formula; space group; functional; result; measured
Sc11Nb3O24; P1; r²SCAN+rVV10; compression modulus 185 GPa; -
ZrMn4Al8; I4/mmm; r2SCAN; net magnetization 0.7 μB/atom; -
ZnGa (041); Cmcm; r2SCAN; specific surface energy 0.5 J m-2; -
Pt4BeZn3; P4/mmm; r2SCAN; compression modulus 205 GPa; -
Hf2CN; R-3m; r2SCAN; "modulus of elasticity in shear 199 GPa; Young's modulus 477 GPa"; -
rhombohedral BiAlO3; R3c; HSE06; theoretical energy gap 4.1 eV; -
LiSH (101); Pcca; r²SCAN+rVV10; specific surface energy 0.3 J m-2; -
CuNbO3; C2/m; DD-RSH-CAM with spin-orbit coupling; theoretical energy gap 3.1 eV; band gap 2.0 eV (monoclinic)